Calculated properties

We ran r2SCAN on C2Li2MgO6 (R-3) and found that its E_form is -2.09 eV atom⁻¹. When AsCoV (F-43m) is calculated with r2SCAN, the E_form is -0.38 eV atom⁻¹. We ran r2SCAN on La2MnIrN4 (Cmmm) and found that its E_form is -0.96 eV atom⁻¹. We ran r2SCAN on Si2SrV3 (P4/mmm) and found that its E_form is -0.28 eV atom⁻¹. When CoRhTe6Zr (Pm) is calculated with r2SCAN+rVV10, the E_form is -0.55 eV atom⁻¹. We ran r2SCAN on LaN3W2 (I-4m2) and found that its E_form is -0.80 eV atom⁻¹. We ran r2SCAN on Y3O5 (P63/mcm) and found that its E_form is -3.44 eV atom⁻¹. When Fe4Ge2Rh2Si4ThY2 (I4/mmm) is calculated with r2SCAN, the E_form is -0.72 eV atom⁻¹. When NbPdZn2 (P4/mmm) is calculated with r2SCAN, the E_form is -0.36 eV atom⁻¹. When Ba2CoN (I4/mcm) is calculated with PBEsol, the E_form is -0.44 eV atom⁻¹. We ran r2SCAN on Hf6GaSb (Pm-3) and found that its E_form is -0.24 eV atom⁻¹. When tungsten(III) oxide (R-3c) is calculated with r2SCAN+U, the E_form is -1.55 eV atom⁻¹. When GaMoTe2 (C2/m) is calculated with r2SCAN+rVV10, the E_form is -0.29 eV atom⁻¹. When Al2In3Pt2 (Immm) is calculated with r2SCAN, the E_form is -0.63 eV atom⁻¹. When IrO5Ru2 (Pmn21) is calculated with r2SCAN, the E_form is -0.92 eV atom⁻¹. When Sn3As4 (P-3m1) is calculated with r2SCAN+rVV10, the E_form is 0.00 eV atom⁻¹. When BaNi3Se4 (I-42m) is calculated with r2SCAN, the E_form is -0.67 eV atom⁻¹. When PdSe (R-3m) is calculated with r2SCAN+rVV10, the E_form is -0.24 eV atom⁻¹. When CoNbF6 (R-3) is calculated with r2SCAN+U+rVV10, the E_form is -2.90 eV atom⁻¹. When F3Na (R-3m) is calculated with r2SCAN, the E_form is -1.46 eV atom⁻¹. We ran r2SCAN on CuKS4W (I-4) and found that its E_form is -0.86 eV atom⁻¹. When Ba3Ti3H2O6 (Cmcm) is calculated with r2SCAN, the E_form is -2.58 eV atom⁻¹. When MnNbSi (P-62m) is calculated with PBEsol, the E_form is -0.61 eV atom⁻¹. We ran r2SCAN on Li7SbTe2 (Imm2) and found that its E_form is -0.99 eV atom⁻¹.